Within r2SCAN, a Zn atom (bonded to 4 O; 2.93 Å from the defect) at interstitial H (charge -1; as H on metal; nearest metals Zn at 1.7 Å, In at 1.8 Å, Zn at 2.9 Å, Ga at 3.2 Å and In at 3.4 Å) in amorphous InGaZnO4 (cooled at 270 K/ps) (remark: not checked against measurements; a learned potential made the glass; usually not the lowest form at this charge; includes a lasting rearrangement of the glass; without the cell's charged background, about 0.2 eV higher per unit of positive charge; with the core hole its sign may differ) is found to have an initial-state Zn 1s core-level binding energy shift relative to the Zn average in the defect-free film of 0.41 eV and an initial-state contribution to the Zn 1s binding energy shift, referenced to the same atom with no defect present of 0.06 eV.